Simulation summary

DFT-r2SCAN gives the (0001) surface of Sr4Ta3VO12 in R-3 a surface energy γ of 1.3 J/m2.